Simulation summary

formula	functional	d(C_ads–Ir_surf), shortest [angstrom]	adsorbate C–H bond length [angstrom]	internal C-C bond length of the adsorbate [angstrom]	adsorbate C–F bond length [angstrom]
CHCF(ads) on Ir(111)	rev-vdW-DF2	2.00	1.09	1.41	1.35